Computed values

The (10-10) surface of NbCu2 (P63/mmc) (12.5 Å film) was studied in GGA-PBEsol, where its work function φ equals 4.27 eV.
The (001) surface plane of CuAg₄ (C2/c, monoclinic) (9.2 Å thick layer) was studied in HSE06 hybrid DFT, where its work function φ equals 4.40 eV.
Within BEEF-vdW, a (11-20)-cut slab of ZrKTe₂ (≈8-Å-thick layer with the outermost K substituted by Cs, indices in the ordered crystal's lattice basis) is found to have a work function φ of 3.20 eV.
Within DFT-LDA, the (100) surface plane of GaCuPd (I4mm, tetragonal) (7.7 Å thick layer) is found to have a work function φ of 4.80 eV.